First-principles data

Hf3Ta2Ga3 in P63/mcm | PET-OMat-S (machine-learned potential) | lowest optical-branch frequency at the BZ center (negative for an imaginary mode) 51.74 1/cm
Ge3Si3N8 in P-6, +0.5% biaxial strain parallel to (0001) | PBE | lattice strain Δd/d0 of the (0001) planes -0.196 %
CdPbTe2 in P3m1, lattice parameters set to CdHgTe2 values | PBE | ⟨dNN⟩ 2.869 Å | mean Pb-site bond distance (CN = 4) 2.998 Å
NbCo2 in P6422, at 4.5 GPa | PBE | mean density of states in a window of roughly ±0.2 eV centred on EF 1.220 states/eV per atom | electron spin polarization in an energy window around EF -34.38 % | largest single-site spin moment (m_max) 0.223 μB